## Ge3Si13 [Cm, No. 8], under biaxial strain of +1.6% in the (001) plane
PET-OMAD-S (machine-learned potential) results
volume: 20.9 Å³/atom